r²SCAN+rVV10 gives a neutral In vacancy (site 2 of 4) in In4Ga3As7 (Cm) (42-atom cell, from the pure elements) (remark: doubtful: it includes the strain energy of another functional's geometry) an energy of formation of 3.5 eV.